First-principles data

HSE06 hybrid DFT run on Si(111)–SiO2 interface model 2, O atom (bonded to 2 Si at 1.62 Å with an angle of 156°; 5.4 Å into the amorphous SiO2 from the interface) in a stack (remark: one small model of the interface) finished: q_IAO(O) in the ground state = -0.92 e